Q: What does r2SCAN give for intermetallic Sc2Ta2Al3 (P6/mmm)?
A: The density of states N(E) averaged over approximately EF ± 0.2 eV is 0.536 states/eV per atom.

Task: estimate the PBEsol result for PdPtGeSi (Pmn21).
Answer: density of states N(E) averaged over approximately EF ± 0.2 eV 0.266 states/eV per atom

Q: What does WC give for intermetallic W3Pt (Pm-3m)?
A: The density of states N(E) averaged over approximately EF ± 0.2 eV is 0.743 states/eV per atom and the avg. Fermi velocity vF is 6.337 10⁵ m/s.

Task: estimate the r2SCAN result for Sr2MnO3 (Immm).
Answer: density of states N(E) averaged over approximately EF ± 0.2 eV 0.100 states/eV per atom, degree of spin polarisation around EF 4.05 % and highest spin moment of any atom 3.471 Bohr magnetons

Task: estimate the r2SCAN result for AgCuIn2 (P3m1).
Answer: density of states N(E) averaged over approximately EF ± 0.2 eV 0.330 states/eV per atom and avg. Fermi velocity vF 9.706 10⁵ m/s

Task: estimate the r2SCAN result for Ta (Im-3m) (+0.8% uniaxial strain along [110]).
Answer: density of states N(E) averaged over approximately EF ± 0.2 eV 1.262 states/eV per atom, avg. Fermi velocity vF 6.136 10⁵ m/s, E_strained − E_unstrained 0.689 meV per atom and axial stress under uniaxial loading (tensile positive) 1.523 GPa

Q: What does RPBE give for Cu3Bi3Sn2 (P4mm)?
A: The density of states N(E) averaged over approximately EF ± 0.2 eV is 0.468 states/eV per atom.

Q: What does r2SCAN give for intermetallic Cu2In3Sn (Amm2)?
A: The density of states N(E) averaged over approximately EF ± 0.2 eV is 0.358 states/eV per atom.